Within PBE+D4, Mg2ZnSi2 [P2/c, no. 13] (remark: doubtful: it includes the strain energy of another functional's geometry) is found to have an E_f of 0.0 eV per atom.
Within PBE, the CoNi4Si10(001) surface [C2/m, no. 12] (8.1 Å thick film) is found to have a γ_surf of 1.4 J/m².